amorphous HfO2 sandwiched between TiN(001) electrodes, O vacancy (2.2 Å into the amorphous HfO2 from the electrode's outer plane; nearest its centre are N at 0.1 Å, Hf at 1.9 Å and Hf at 2.1 Å) in a stack by PBEsol on r²SCAN geometries (remark: atoms' shifts narrowly missed their lab check; one small model of the interface; the stack has a lower, rebuilt form; includes a wider rearrangement of the stack; atoms move off their sites) → initial-state O 1s binding energy shift due to the defect, for a single atom 2.8 Å from the defect centre 0.00 eV, initial-state ΔBE(O 1s) due to the defect (single atom, lower ΔBE of 2 site types 3.0 Å from defect center) -0.23 eV, defect-induced O 1s core-level binding energy shift (initial-state approximation, single atom at 3.0 Å from the defect centre, higher-valued of 2 groups there) -0.09 eV, initial-state N 1s binding energy shift due to the defect, for a single atom 3.0 Å from the defect centre 0.03 eV, initial-state ΔBE(N 1s) due to the defect (single atom, lower ΔBE of 2 site types 3.1 Å from defect center) -0.03 eV, defect-induced N 1s core-level binding energy shift (initial-state approximation, single atom at 3.1 Å from the defect centre, higher-valued of 2 groups there) 0.11 eV
HfO2/SiO2 on Si0.5Ge0.5(001) strained to Si, Si dangling bond (backed by one Ge, one O and one Si) (charge -1; at the Si0.5Ge0.5/SiO2 interface at the channel's lower face; nearest its centre are Si at 0.0 Å, O at 1.7 Å and Si at 2.4 Å) in a stack by PBEsol on HSE06 geometries (remark: atoms' shifts narrowly missed their lab check; one small model of the interface; the alloy is an ordered stand-in) → initial-state O 1s binding energy shift due to the defect, for a single atom 4.2 Å from the defect centre -0.15 eV, initial-state Ge 2p binding energy shift due to the defect, for a single atom 4.3 Å from the defect centre -0.27 eV, mean initial-state O 1s core-level shift (CLS) in binding energy due to the defect for 2 atoms at 4.3 Å from its centre -0.23 eV
m-HfO2(001)/a-SiO2 heterostructure, O vacancy (charge 0; 6.2 Å into the amorphous SiO2 from the interface; nearest its centre are Si at 1.3 Å, Si at 1.4 Å and O at 2.2 Å) in a stack by PBEsol on HSE06 geometries (remark: atoms' shifts narrowly missed their lab check; one small model of the interface) → initial-state O 1s binding energy shift due to the defect, for a single atom 3.7 Å from the defect centre -0.01 eV, initial-state Si 2p binding energy shift due to the defect, for a single atom 3.8 Å from the defect centre 0.08 eV, initial-state Si 2p binding energy shift due to the defect, for a single atom 3.9 Å from the defect centre 0.00 eV, initial-state O 1s binding energy shift due to the defect, for a single atom 4.0 Å from the defect centre -0.04 eV, initial-state O 1s binding energy shift due to the defect, for a single atom 4.1 Å from the defect centre 0.05 eV